Simulation summary

crystal	system	functional	remark	result
methylated amorphous SiO2 (a model of SiOCH), with 2.8 Si-CH3 and 1.4 OH per nm², carrying the product of O-H* + Ru(C6H6)(chd) → O-Ru(C6H6)(chd·H)*	H2 adsorbed, 1.45 nm² supercell, gas pressure 10 Pa	transition-state theory on HSE06-D3(BJ)//r2SCAN+rVV10	not checked against measurements; one patch of a glass that a learned potential made; the slab may have a lower form	log10 of the equilibrium site occupancy (fraction of sites) by the intact molecule at 250 °C, neglecting reactions -7.7
O-terminated TiN(111) with 1 ML O on the sites of the next N layer and H on 1/3 of the O atoms	H2 adsorbed, 0.93 nm² supercell, gas pressure 10 Pa	transition-state theory on optB88-vdW//r2SCAN+rVV10	not checked against measurements	log10 of the equilibrium site occupancy (fraction of sites) by the intact molecule at 250 °C, neglecting reactions -7.4
clean (110) facet of W	MoOCl4 adsorbed on a full inhibitor layer of acetic acid (bound by AcOH → C2H3O2* + ½ H2; 7.4 per nm²), less one molecule per cell,, 1.48 nm² supercell, gas pressure 10 Pa	transition-state theory on rev-vdW-DF2//r2SCAN+rVV10	not checked against measurements; each molecule is taken to wait as the bound ion; the adsorbed precursor is ionized, so this holds only at about one per cell; with estimated vibrations	log10 of the equilibrium site occupancy (fraction of sites) by the intact molecule at 400 °C, neglecting reactions 0.0
clean (0001) facet of Ru	bis(ethylcyclopentadienyl)ruthenium adsorbed on a full inhibitor layer of benzotriazole (bound by benzotriazole → C6H5N3*; 1.9 per nm²), 1.57 nm² supercell, gas pressure 10 Pa	transition-state theory on rev-vdW-DF2//r2SCAN+rVV10	not checked against measurements; with estimated vibrations	log10 of the equilibrium site occupancy (fraction of sites) by the intact molecule at 250 °C, neglecting reactions -6.1
a-Si₃N₄ with an areal density of 4.3 per nm² for NH₂ and 4.3 per nm² for NH	bis(acetylacetonato)dioxomolybdenum adsorbed on a full inhibitor layer of acetylacetone (enol) (bound by Hacac + NH2* → C5H7O2* + NH3; 3.4 per nm²), less one molecule per cell,, 1.16 nm² supercell, gas pressure 10 Pa	transition-state theory on optB88-vdW//r2SCAN+rVV10	not checked against measurements; crowded by its periodic images; one patch of a glass that a learned potential made; the slab has a lower form; with estimated vibrations	log10 of the equilibrium site occupancy (fraction of sites) by the intact molecule at 250 °C, neglecting reactions -2.6
amorphous Al2O3 with 7.2 OH per nm²	pinacolborane adsorbed, 1.11 nm² cell, gas at 10 Pa	transition-state theory on rev-vdW-DF2//r2SCAN+rVV10	not checked against measurements; includes a surface proton's move; one patch of a glass that a learned potential made; the slab has a lower form	log10 of the equilibrium site occupancy (fraction of sites) by the intact molecule at 250 °C, neglecting reactions -4.6
clean (110) facet of Mo	TaCl5 adsorbed on a full inhibitor layer of butanethiol (bound by BuSH → C4H9S* + ½ H2; 5.9 per nm²), 1.54 nm² supercell, gas pressure 10 Pa	transition-state theory on rev-vdW-DF2//r2SCAN+rVV10	not checked against measurements; with estimated vibrations	log10 of the equilibrium site occupancy (fraction of sites) by the intact molecule at 400 °C, neglecting reactions -9.0